DFT results

Q: What does LDA give for Ta substituting for vanadium in VCoNiSi3 in R3m, rhombohedral (site fraction 1/4) (remark: doubtful: it includes the strain energy of another functional's geometry)?
A: The substitution energy is 0.20 eV.

Task: estimate the PBE result for As substituting for P in Pd8PI in P-4, tetragonal (site fraction 1/4).
Answer: substitution energy 0.79 eV

Task: estimate the PET-MAD-S 1.6 (machine-learned potential) result for Hf substituting for Zr in rock-salt ZrN in Fm-3m (1 in 16).
Answer: substitution energy 0.07 eV

Q: What does PW91 give for Al substituting for Cd (site 2 of 2) in MgCd2Zn3O6 in P3m1, trigonal (site fraction 1/6) (remark: doubtful: it includes the strain energy of another functional's geometry)?
A: The substitution energy is -4.57 eV.